First-principles data

rubidium nickel sulfide Rb2Ni3S4 in Fmmm
functional: r²SCAN
hole eff. mass (a direction): 1.8 m0
hole eff. mass (b direction): 1.8 m0

ZrF4·3H2O in P21/c
functional: r2SCAN+rVV10
mh* at 19° from [101]: 19 m0
hole eff. mass (b direction): 24 m0

lithium indium protactinium sulfide LiIn2PaS6 in R3
functional: r²SCAN
mh (∥ ab): 2.0 m0
mh* (∥ c): 2.8 m0

ordered Cs0.625Rb0.375F in R-3m
functional: r²SCAN
mh (∥ ab): 2.4 m0
mh* (∥ c): 2.4 m0

sodium lithium titanium oxide NaLiTi2O4 in P1
functional: r2SCAN+U
mh* (6° from b): 4.9 m0
effective hole mass along a direction tilted 7° from the normal to the a–b plane: 18 m0
effective hole mass along a direction 2° from the a axis: 25 m0

C3HClS3 in P21/c
functional: r2SCAN+rVV10
hole eff. mass (b direction): 2.8 m0
mh* at 15° from [10−1]: 5.0 m0
effective mass of holes at 31° to the bc-plane normal: 12 m0

rubidium thulium beryllium sulfide RbTmBeS3 in Cmcm
functional: r²SCAN
hole eff. mass (a direction): 0.33 m0
mh* (∥ c): 4.3 m0
hole eff. mass (b direction): 7.8 m0

Tl2MnPuCl8 in P2/m
functional: r2SCAN+U+rVV10
hole eff. mass (b direction): 1.5 m0
effective hole mass along a direction 13° from the a axis: 1.9 m0
effective hole mass along a direction tilted 13° from the normal to the a–b plane: 9.9 m0

dipotassium tetrachlorozincate in Pna21
functional: r2SCAN+rVV10
mh* (∥ c): 0.58 m0
hole eff. mass (a direction): 8.2 m0
hole eff. mass (b direction): 11 m0

Na4GeSe4·14H2O in C2
functional: r2SCAN+rVV10
effective hole mass along a direction tilted 21° from the normal to the a–b plane: 17 m0
mh* at 6° from [10−1]: 31 m0

InNpO4(OH)2 in P-1
functional: r²SCAN
mh* at 14° from [01−1]: 1.4 m0
effective hole mass along a direction 15° from the a axis: 3.4 m0
mh* at 18° from [1−1−1]: 4.3 m0

LiSrSbS3 in P21/c
functional: r²SCAN
hole effective mass mh* at 2° from [001]: 1.1 m0
hole eff. mass (b direction): 1.1 m0
effective mass of holes at 2° to the bc-plane normal: 2.5 m0